Computed values

At the PET-OMat-S (machine-learned potential) level, Nb₂W₂CN₃ [P3m1] shows a formation energy per atom of -0.7 eV per atom.
At the PBEsol level, HfTiMnRh [P4mm] shows a formation energy per atom of -0.6 eV per atom.
At the r2SCAN level, VCoAs [Pnma] (remark: doubtful: it includes the strain energy of another functional's geometry) shows a formation energy per atom of -0.4 eV per atom.
At the rMS-RPBEl level, V2WCr3 [Cmmm] (remark: doubtful: it includes the strain energy of another functional's geometry) shows a formation energy per atom of 0.0 eV per atom.